Calculated properties

With ωB97M-V//ωB97X-D3(BJ), we obtain for gaseous TaCl4I (name: tetrachloroiodotantalum) (remark: not checked against measurements) a vertical ionization energy of 9.84 eV, an adiabatic ionization energy of 9.13 eV and an adiabatic electron affinity of 2.92 eV.
Calculations on gaseous SrCp (name: (cyclopentadienyl)strontium) with B2GP-PLYP-D3(BJ)//ωB97X-D3(BJ) (remark: not checked against measurements) yield a vertical ionization energy of 4.94 eV, an adiabatic ionization energy of 4.89 eV, a vertical electron affinity of 0.66 eV, an adiabatic electron affinity of 0.75 eV and an anion vertical detachment energy of 0.76 eV.
With B2GP-PLYP-D3(BJ)//ωB97X-D3(BJ), we obtain for gaseous MoCl3(OtBu) (name: (tert-butoxo)trichloromolybdenum) (remark: not checked against measurements) a vertical ionization energy of 7.85 eV, an adiabatic ionization energy of 7.50 eV, a vertical electron affinity of 1.18 eV, an adiabatic electron affinity of 2.11 eV and an anion vertical detachment energy of 2.92 eV.
With ωB97M-V//ωB97X-D3(BJ), we obtain for gaseous Al(O2CH) (name: (formato)aluminium) (remark: not checked against measurements) a vertical ionization energy of 8.64 eV and an adiabatic ionization energy of 8.36 eV.